Calculations on Cr5TaN6 (space group Cm) with DFT-PBE yield a volume of 8.6 Å³ per atom. As measured, unstrained AlRu (CsCl type (B2), Pm-3m) has a density of 7.87 g/cm³ (theoretical density). With DFT-PBEsol, we obtain for B2 AlRu (-4.5% uniaxial strain along [001]) a density of 8.197 g/cm³, a mean distance to the nearest neighbour of 2.566 Å, a shortest distance from Ru to its first shell of neighbours of 2.566 Å, a longest distance from Ru to its first shell of neighbours of 2.566 Å and a mean transverse strain of 1.509 %. With WC, we obtain for MoVS3Se (space group P3m1) (-1.2% biaxial strain in the (0001) plane) a net magnetic moment of 0.07 μB per atom. Calculations on BaFCl (space group P4/nmm) (on the lattice of PbFCl) with vdW-DF2 yield a lowest optical phonon at the zone centre (negative if imaginary) of 79.73 cm⁻¹. With PET-OMAD-S (machine-learned potential), we obtain for Al3Sc2Y3N8 (space group Cm) a shear modulus (Hill average) of 107.7 GPa, a Young's modulus (Hill average) of 270.3 GPa, a Poisson's ratio (Hill average) of 0.255, a longitudinal speed of sound in a polycrystal of 8.054 km/s, a transverse speed of sound in a polycrystal of 4.622 km/s and an elastic Debye temperature of 680.9 K. With DFT-PBE, we obtain for SrFI (space group P63/mmc) a volume of 27.0 Å³ per atom. Calculations on chalcopyrite ZnSiAs2 with DFT (LDA) yield a hole mass (harmonic mean over directions) of 0.158 m_e. Calculations on HfGeO4 (space group Pc) with DFT-PBE yield a calculated band gap of 3.40 eV.